Simulation summary

Compound; Space group; Theory; Result
trirutile F6FeLiNi; P4_2nm; r²SCAN+U; "degree of spin polarisation of a current flowing in the best direction 0.0 %; max. AM spin splitting 0.00 eV; avg. altermagnetic splitting ΔE_avg 0.000 eV; E(lowest non-altermagnetic order) − E(lowest altermagnetic order) -0.8 meV per magnetic atom"
Mo2O5; C2/c; r²SCAN+U; "degree of spin polarisation of a current flowing in the best direction 0.0 %; max. AM spin splitting 0.00 eV; avg. altermagnetic splitting ΔE_avg 0.000 eV; E(lowest non-altermagnetic order) − E(lowest altermagnetic order) -202.5 meV per magnetic atom"
rutile MoO2; -; r²SCAN+U; "degree of spin polarisation of a current flowing in the best direction 0.0 %; max. AM spin splitting 0.00 eV; avg. altermagnetic splitting ΔE_avg 0.000 eV; E(lowest non-altermagnetic order) − E(lowest altermagnetic order) -179.3 meV per magnetic atom"
CoSO4; Cmcm; r²SCAN+U; "degree of spin polarisation of a current flowing in the best direction 0.0 %; max. AM spin splitting 0.00 eV; avg. altermagnetic splitting ΔE_avg 0.000 eV; E(lowest non-altermagnetic order) − E(lowest altermagnetic order) -1.2 meV per magnetic atom"
IrO6RbTa; Imm2; r²SCAN+rVV10; "degree of spin polarisation of a current flowing in the best direction 0.0 %; max. AM spin splitting 0.00 eV; avg. altermagnetic splitting ΔE_avg 0.000 eV; E(lowest non-altermagnetic order) − E(lowest altermagnetic order) -24.9 meV per magnetic atom"
BeNi2OF4; I41/amd; r²SCAN+U; "degree of spin polarisation of a current flowing in the best direction 0.0 %; max. AM spin splitting 0.00 eV; avg. altermagnetic splitting ΔE_avg 0.000 eV; E(lowest non-altermagnetic order) − E(lowest altermagnetic order) -1.7 meV per magnetic atom"
CuSeO4·H2O; P-1; DFT-r2SCAN; "degree of spin polarisation of a current flowing in the best direction 0.0 %; max. AM spin splitting 0.00 eV; avg. altermagnetic splitting ΔE_avg 0.000 eV"
NiO4S; Cmcm; DFT-r2SCAN; "degree of spin polarisation of a current flowing in the best direction 0.0 %; max. AM spin splitting 0.00 eV; avg. altermagnetic splitting ΔE_avg 0.000 eV; E(lowest non-altermagnetic order) − E(lowest altermagnetic order) -3.5 meV per magnetic atom"
Cs2CuFeH6; P-3m1; DFT-r2SCAN; "degree of spin polarisation of a current flowing in the best direction 0.0 %; max. AM spin splitting 0.00 eV; avg. altermagnetic splitting ΔE_avg 0.000 eV"
F6MnTi; R-3; r²SCAN+U; "degree of spin polarisation of a current flowing in the best direction 0.0 %; max. AM spin splitting 0.00 eV; avg. altermagnetic splitting ΔE_avg 0.000 eV"
CoSO4·H2O; C2/c; DFT-r2SCAN; "degree of spin polarisation of a current flowing in the best direction 0.0 %; max. AM spin splitting 0.00 eV; avg. altermagnetic splitting ΔE_avg 0.000 eV; E(lowest non-altermagnetic order) − E(lowest altermagnetic order) -4.7 meV per magnetic atom"